Calculated properties

Calculations on MnZnS2 [Cm] (-2% biaxial strain in the (010) plane) with DFT (LDA) yield a magnetic moment of 0.00 μB per atom.